Computed values

| compound | symmetry | case | method | remark | result |
|---|---|---|---|---|---|
| zinc-blende SiC | - | Sc_Si center, net spin moment: 0 μB for charge +1, 1 μB for charge 0 | HISS | the spin is unsure; may be a broken-symmetry spin state; this method missed its lab check | (+/0) CTL above the VBM 0.27 eV; (+/0) CTL below the CBM 2.49 eV |
| amorphous mixed oxide of indium, gallium and zinc in the atomic proportions 2:3:1 | - | In atom (bonded to 5 O; 3.86 Å from the defect) at an O vacancy (charge +2; the missing O was bonded to 2 Ga and 1 Zn; nearest metals Zn at 2.2 Å, In at 2.5 Å, Ga at 2.7 Å, Ga at 3.0 Å and Zn at 3.2 Å) | HSE06 on r²SCAN geometries | such values missed their lab check, which had only other elements; a learned potential made the glass | C_Q(¹¹⁵In) 372 MHz |
| a-ZrSiO4 | - | one H2O molecule, most favorable site in one cell, center to nearest glass atom 2.35 Å before insertion, shortest contact after insertion 1.55 Å for H–O | r²SCAN on r²SCAN+rVV10 geometries | not checked against measurements; a learned potential made the glass; for the intact gas, which may also react with the glass | dissolution energy (referenced to the free gas, negative if favorable) -1.08 eV |
| Ge-substituted GaP (F-43m, 1.56% Ge occupancy on the P site, 3.9×10²⁰ cm⁻³) | - | periodic charge-neutral doping, pristine r2SCAN lattice constants, SOC not included | DFT-r2SCAN | the same calculation in HSE06 missed its lab check | theoretical shift in bandgap energy from the undoped to the doped crystal (host-like band edges) -0.122 eV |
| In-for-P substitution near the interface of Al2O3 with In-terminated InP(001) | - | 7.8 Å into the InP from interface 2, the lower cation-terminated (001) face of InP against Al2O3, at a site bonded to 4 In | TASK | one site in one model; the same calculation in HSE06 missed its lab check | U_eff (q = +1) 0.32 eV; U_eff (q = 0) 0.43 eV; U_eff (q = -1) 0.41 eV |
| the reaction CH3CH(CH3)OH* → CH3CH(CH3)O* + H* on Ru(0001) precovered with 2.9 tmm per nm² | - | 1.02 nm² cell, tmm: trimethylenemethane | RPBE//rev-vdW-DF2 | - | transition-state level on the energy profile, with the gas-phase reactant as zero 2.37 eV |
| individual Co atom on the (110) surface of Ir | - | - | DFT-PBEsol | the same calculation in r2SCAN+rVV10 missed its lab check on barriers | adatom migration barrier for hopping in the most favorable direction 0.670 eV; surface migration energy by the hopping mechanism, second easiest direction 1.399 eV; Ea for exchange with a surface atom 1.232 eV |
| first transition state in the aqueous cleavage of the Si-O bond of Si(OH)2-O in the ring Si(OH)2O(SiH2O)3 (a cluster model of SiO2) by water (helped by NH3) | - | 3 further explicit waters, etchant at 1 mol/L, associative path; at this point: Si-O forms and H transfer | B3LYP-D4/C-PCM | - | internuclear distance of the scissile Si–O bond to the leaving group 1.725 Å; magnitude of the unstable-mode frequency 498 cm⁻¹; r(Si–O, forming) 1.943 Å; ∠(incoming group···central atom–leaving group) 178 deg |
| S-substitutional Ta in freestanding ML 2H-MoS2 | - | - | r²SCAN+rVV10 | - | preferred charge state when the Fermi level lies at the middle of the band gap 1 e |
| NbC | Fm-3m | Pt diffusion by exchange with a vacancy, replacing carbon, with a carbon-site vacancy as its partner | optB86b-vdW on r²SCAN geometries | not checked against measurements | solute–vacancy binding enthalpy at 0 K (positive when the pair is bound) 0.01 eV |
| monoclinic HfO2 | - | C_O-Sc_Hf, charge 0, spin 1/2, on the O site with 3 Hf at a mean 2.08 Å, about C1 symmetry, nucleus: O with 3 Hf at 2.04 to 2.11 Å, 2.73 Å from the atom with the most spin | DFT-HSE06 | - | p-projected spin magnetization within the atom's PAW sphere 0.029 electrons |
| *CH3N(CH3)CH2CH decomposition to *N(CH3)2 + *CH2CH over the Ni/Si-terminated (010) facet of NiSi (lattice constants b < a < c) | - | - | harmonic transition-state theory on rev-vdW-DF2 | this method missed its lab check on barriers | log10 of the forward rate constant in s⁻¹ at 200 °C 5.6; log10 of the forward rate constant in s⁻¹ at 300 °C 7.1; log10 of the forward rate constant in s⁻¹ at 400 °C 8.2; log10 of the reverse rate constant in s⁻¹ at 300 °C, per site at unit coverages 1.6 |
| reaction H2O* + O* → 2 OH* on Al/Cu-terminated θ-CuAl2(101) | - | - | optB88-vdW//rev-vdW-DF2 | the same calculation in rev-vdW-DF2 missed its lab check | activation barrier from reactants adsorbed at infinite separation 0.15 eV |
| amorphous Ga-Zn oxide (Ga:Zn = 1:2) | - | Zn atom (bonded to 3 O at 1.85 to 1.92 Å), defect-free, quenched sample 5 | r²SCAN with semicore states | such values missed their lab check; a learned potential made the glass | ⁶⁷Zn quadrupole coupling constant (C_Q) 59.3 MHz |
| α-cristobalite SiO2(101) with 4.9 single silanols per nm² | - | band of the O-H stretch of weakly hydrogen-bonded OH bonded to Si (the higher in wavenumber of 2 such; one mode per cell) at the reacting site before the step In-O-H* + HfCl4 → In-O-HfCl3* + HCl (earlier: InMe3 binds at O-H and loses Me as CH4, then H2O replaces the grafted group's Me with OH, releasing CH4 (twice)), 1.6 nm² cell | r²SCAN+rVV10 | - | bond length averaged over the stretching bonds 0.964 Å; Cartesian IFC between the bonded atoms in the bond direction 48.8 eV/Å²; H···O hydrogen-bond length 2.58 Å |
| otherwise H-covered Ge(001)-2×1 | - | reaction CH2CH(CH3)2* → H* + CH2C(CH3)2(g) (β-hydride elimination; the group's β H atom goes to the Ge atom that bore the alkyl) at the two atoms of one dimer (Ge-CH2CH(CH3)2 and Ge-H), 2.56 nm² cell | RPBE//r²SCAN+rVV10 | not checked against measurements | E_rxn to fully separated products 0.53 eV; ΔE(ads. products), pre-desorption reaction energy 0.73 eV; E_des of the gaseous product -0.20 eV |
| Si(100)(2×1) with two Cl atoms per dimer (one on each Si) | - | etch step (*Si)2(*SiCl)SiCl + CF3(g) → (*Si)(*SiCl)SiCl(CF3) + *Si• (CF3• breaking the Si-Si back bond), 1.18 nm² slab model | HSE06-D3(BJ)//r²SCAN+rVV10 with a ωB97M-V cluster correction | r2SCAN+rVV10 missed its lab check on barriers; a higher saddle may lie on the way; a lower path may exist; semilocal DFT tends to lower or remove radicals' barriers | activation energy Ea with respect to the adsorbed reactant state 1.06 eV; ETS (relative to separated reactants) 0.95 eV; Ea,rev 0.98 eV; overall activation barrier ΔE‡ (largest uphill difference between any state and a subsequent one) 1.06 eV |
| Y/Ta-codoped Hf0.5Zr0.5O2 in the antipolar Pbca phase, 6.25 cation% Y and 6.25 cation% Ta | - | epitaxial constraint: polar phase (001), biaxial strain 0%, orientation of lowest energy for this phase, 1 SQS, Hf14Zr14Y2Ta2O64 | r²SCAN+rVV10 | not checked against measurements | film energy relative to the polar orthorhombic phase (Pca2_1) film -15.6 meV per formula unit |
| Ge_Ru at the Σ3 (111)[1-10] STGB in CsCl-type RuAl | - | A = 0.62 nm² per solute | DFT-PBEsol | not checked against measurements | min E_seg vs. substitutional solute in bulk RuAl (E_seg < 0: segregation favored) -1.00 eV |
| regular Si–O bond near the SiO2/Al0.25Ga0.75N interface on the polar faces | - | 1.6 Å into the amorphous SiO2 from interface 1, the metal face, (0001), of Al0.25Ga0.75N against SiO2, total charge 0, reaction: Si-O + HF → Si-F + H-O | RPBE | one path at one site in one model; may include a change elsewhere in the stack; not checked against measurements | energy of the initial state with respect to the neutral site plus free HF 0.05 eV; apparent reaction barrier measured from the isolated neutral site and gaseous HF 1.75 eV; FS energy referenced to the separated reactants, neutral site and gas-phase HF -0.96 eV |
| amorphous In-Ga-Zn oxide (In:Ga:Zn = 3:2:1) | - | O atom (bonded to 2 In, 1 Ga and 1 Zn at 1.86 to 2.27 Å), defect-free, quenched sample 8 | LAK on r²SCAN geometries | such values missed their lab check; a learned potential made the glass; the sign means little, as η is near 1 | NQCC C_Q for ¹⁷O -1.94 MHz |
| alpha-quartz GeO2 | P3121 | Y_Ge center, charge +1, spin 1, about C1 symmetry, nucleus: Y with 7 O at 2.01 to 2.87 Å, part of the defect, 3.27 Å from the atom with the most spin | PBEsol on HSE06 geometries | a lower, rearranged state exists; the ground state is unsure; the isotropic part lacks core polarization | ⁸⁹Y isotropic hyperfine coupling constant 3.37 MHz; ⁸⁹Y dipolar hyperfine coupling constant T (A∥ = A_iso + 2T) -0.05 MHz |
| adsorbed BCl3 on a GaN(0001) surface with H on 75% of the top Ga atoms | - | 0.95 intact molecules per nm² | r²SCAN+rVV10 | the slab has an unscreened polarization field; a bond of the surface opens | net Bader charge of the adsorbate 0.03 e; ΔE_vac on adsorption -0.09 eV |
| Al3Sc | Pm-3m | L1_2 structure, at 4 GPa hydrostatic pressure, uniaxial tension along [100], other stresses relaxed, stress and strain measured from the pressurized state | DFT-r2SCAN | past the first instability in r2SCAN | bond length d of the most stretched Al–Al pair at a tensile strain of 15% 3.041 Å; bond length d of the most stretched Al–Al pair at a tensile strain of 17.5% 3.075 Å; bond length d of the most stretched Al–Al pair at a tensile strain of 20% 3.111 Å; bond length d of the most stretched Al–Al pair at a tensile strain of 22.5% 3.148 Å; bond length d of the most stretched Al–Al pair at a tensile strain of 25% 3.185 Å; bond length d of the most stretched Al–Al pair at a tensile strain of 27.5% 3.221 Å |